Crystal & Case & Functional & Germanium-73 quadrupole coupling constant (QCC) [MHz] & Asymmetry parameter of the electric-field-gradient (EFG) tensor & N↑ − N↓ in the atom's Voronoi cell [electrons] & s-orbital spin population in the atom's PAW sphere [electrons] & Np↑ − Np↓ in the atom's PAW sphere [electrons] \\
\hline
argutite (germanium dioxide) & rhodium substitutional on germanium, charge 0, spin 1/2, about D2h symmetry, nucleus: Ge with 6 O at 1.86 to 1.91 Å, 3.45 Å from the atom with the most spin, mean of 4 alike & HSE06 & 17.6 & 0.65 & -0.001 & -0.001 & -0.001 \\